Formula & Space group & System & Functional & Remark & Isotropic component of the ¹⁷⁷Hf hyperfine tensor [MHz] & b(¹⁷⁷Hf) in A∥ = a + 2b [MHz] \\
\hline
monoclinic hafnium(IV) oxide & P2_1/c & carbon in an interstitial position (C_i), charge -1, spin 1/2, about C1 symmetry, nucleus: Hf with 7 O at 2.04 to 2.28 Å and 1 C at 2.51 Å, 2.51 Å from the atom with the most spin & PBEsol on HSE06 geometries & this charge is never the stable one; the isotropic part lacks core polarization & -8.85 & 2.73 \\